tetragonal MgMnP (100) (P4/nmm), film 9.3 angstroms in thickness by PET-OMat-S (machine-learned potential) → E$_{surf}$ 1.19 J/m²
rhombohedral LiLa$_2$FeO$_6$ (R$\bar{3}$), point defect Pt$_{\mathrm{Fe}}$, site fraction 1/4 by HSE06 (remark: not the ground state; doubtful) → calculated maximum gap around the Fermi energy 1.109 eV